Calculated properties

| compound | system | theory | remark | final-state energy on the reaction path, measured from the unreacted neutral dangling bond and isolated HF [eV] |
|---|---|---|---|---|
| SiO2 on pseudomorphic Si0.5Ge0.5(001) with the in-plane lattice constant of Si | Si dangling bond (backed by two Si and one Ge, a centre of the Pb family) near the interface, 0.9 Å into the Si0.5Ge0.5 from interface 1, total charge 0, reaction: Si• + HF → Si-F + H | r2SCAN+rVV10 | one path at one site in one model; the released atom ends up bonded, not free; an end point may not be fully relaxed; the path dips below its end; not checked against measurements | -0.52 |
| a Ge dangling bond (backed by two Si and one Ge) near the interface of SiO2 on relaxed Si0.25Ge0.75(001) | 0.9 Å into the Si0.25Ge0.75 from interface 1, total charge 0, reaction: Ge• + HF → Ge-F + H | LC-ωPBE | one path at one site in one model; the released atom ends up bonded, not free; an end point may not be fully relaxed; the products have a lower arrangement; not checked against measurements | 0.36 |